DFT results

Crystal & Symmetry & Method & Remark & Result \\
\hline
In2SnBr2Cl2 & C2/m & r2SCAN+rVV10 & - & minimum Sn–Cl interatomic distance 2.83 Å; minimum Sn–Br interatomic distance 2.95 Å; minimum In–Br interatomic distance 3.08 Å \\
LaNbRu & P4/nmm & r²SCAN & - & zz component of the La electric-field-gradient tensor in its principal axis system 1.80 ×10²¹ V/m²; (V_xx − V_yy)/V_zz at the La site 0.00; La quadrupolar coupling constant C_Q (absolute value) 8.94 MHz; highest nuclear quadrupole resonance frequency of lanthanum 1.92 MHz; zz component of the Nb electric-field-gradient tensor in its principal axis system 7.37 ×10²¹ V/m²; (V_xx − V_yy)/V_zz at the Nb site 0.00 \\
Sr(NO2)2·H2O & P21 & r²SCAN & - & r2SCAN band gap before spin-orbit correction 2.73 eV \\
C2H8NCl & P21/m & r2SCAN+rVV10 & - & shear elastic modulus 8.1 GPa; modulus of elasticity 20.6 GPa; Poisson coefficient 0.28; mass density 1.32 g/cc; bulk modulus of elasticity 14.8 GPa; universal anisotropic index 0.49 \\
As1 La1 P1 Pd2 & P4/nmm & r²SCAN & - & volume-normalized absorption cross section of a small nanosphere in water (400–700 nm) 18 μm²/μm³; volume-normalized absorption cross section of a small nanosphere in water (700–1350 nm) 8.4 μm²/μm³ \\
Fe1 Ge2 Mg1 O6 & P21/c & r2SCAN+U shifted to the HSE06 gap & - & n(0) 1.83; electronic part of the relative permittivity (ε_el) 3.34; index of refraction n for 589 nm light 1.87; Δn(λ → ∞) 0.027; birefringence Δn at 589 nm 0.032; absorption threshold for vertical transitions at α = 1 μm⁻¹ 3.81 eV \\
Cu1 F6 In1 Li1 & P42nm & HSE06 & - & computed band gap E_g 4.47 eV \\
Au1 Br6 Tl1 & P-1 & r2SCAN+rVV10 & - & minimum Au–Br interatomic distance 2.44 Å; minimum Tl–Br interatomic distance 2.52 Å \\
O5 Pu1 Sr1 & C2/c & r²SCAN & - & effective DOS N_v (T = 300 K) 5.2e+19 cm^-3; valence-band separation E_v1 − E_v2 within the VBM spin channel 0.09 eV; energy distance to the opposite-spin VBM 0.10 eV \\
Al1 In2 Pt2 Rh1 Zr3 & Amm2 & r²SCAN & metallic, and in good metals electrons carry most of the heat & K/μ 2.41; longitudinal wave speed c_L 4.78 km s⁻¹; S-wave velocity V_S 2.47 km s⁻¹; Debye velocity 2.77 km s⁻¹; Debye temperature (Θ_D) 310 K; minimum lattice thermal conductivity κ_min 0.77 W/(m K) \\
C1 Ga2 N1 V4 & P-3m1 & r²SCAN & - & ε_2 at 3 eV excluding the intraband (Drude) term 19; ε_2 at 5 eV excluding the intraband (Drude) term 15 \\
Co1 Sn4 & P3121 & r²SCAN & - & ω_p 1.87 eV; Fermi-surface rms average of v_F 2.83 ×10⁵ m/s; product of resistivity and mean free path 44.8 ×10⁻¹⁶ Ω m²; lowest plasma frequency ω_p 1.41 eV; plasma frequency along the direction where it is highest 2.56 eV; resistivity–mean free path product along the best axis 25.9 ×10⁻¹⁶ Ω m² \\
Ag2 Au1 Cl6 Pb1 & P-1 & r2SCAN+rVV10 & - & gold 5d band centre (filled states only, valence band top at zero) -3.42 eV; 3p orbital population per Cl atom (occupied states) 5.5; chlorine 3p band centre (filled states only, valence band top at zero) -3.04 eV \\
Ce1 Se4 Zr1 & C2/m & r2SCAN+rVV10 & - & average volume per atom 28.6 A^3/atom \\
Cl6 H2 Mn1 & C2/c & r2SCAN+U+rVV10 shifted to the HSE06 gap & - & index of refraction at 589 nm approximately perpendicular to the bc-plane 2.20; n_b(589 nm) 2.53; n at 589 nm along the indicatrix axis 4° from the crystallographic c axis 2.63 \\
P1 W1 & P-6m2 & r²SCAN & - & 5d orbital population per W atom (occupied states) 5.3; tungsten 5d band centre (filled states only, Fermi level at zero) -3.82 eV; 3p orbital population per P atom (occupied states) 3.5; phosphorus 3p band centre (filled states only, Fermi level at zero) -5.51 eV \\
Na4P2Se6 & Cmce & r2SCAN+rVV10 & - & mass density 3.40 g/cc \\
Ag3 Au12 In1 & P-6m2 & r²SCAN & - & average volume per atom 17.7 A^3/atom \\
ordered SrTe0.2Se0.8 & I4/m & r2SCAN+rVV10 & - & stiffness coefficient c16 11.6 GPa \\
Cu4 Ga6 Sr1 & P-6m2 & r²SCAN & - & 3d orbital population per Cu atom (occupied states) 9.7; copper 3d band centre (filled states only, Fermi level at zero) -3.72 eV; 4s orbital population per Ga atom (occupied states) 1.3; gallium 4s band centre (filled states only, Fermi level at zero) -6.32 eV; 4p orbital population per Ga atom (occupied states) 2.3; gallium 4p band centre (filled states only, Fermi level at zero) -3.88 eV \\
Na2 Pb1 Pd1 & C2/m & HSE06 & - & computed band gap E_g 0.00 eV \\
Au1 La1 Se1 & P4/nmm & HSE06 & - & computed band gap E_g 0.00 eV \\
Ni12 Sb3 Si1 & P4/mmm & r²SCAN & - & worst-axis resistivity scaling figure of merit ρ_0 × λ 19.1 ×10⁻¹⁶ Ω m² \\
F6 K1 Pu1 Tl2 & C2/m & r²SCAN & - & minimum Pu–F interatomic distance 2.26 Å; minimum K–F interatomic distance 2.60 Å; minimum Tl–F interatomic distance 2.72 Å \\